cubic Sn₂La₆NF (Fm3̄m, cubic) by r²SCAN+rVV10 → EFG Vzz (F) 0.00 ×10²¹ V/m²
monoclinic WTiAgO₆ (C2/c, monoclinic) by HSE06 → max abs(m) in Ag atomic spheres 0.54 μ_B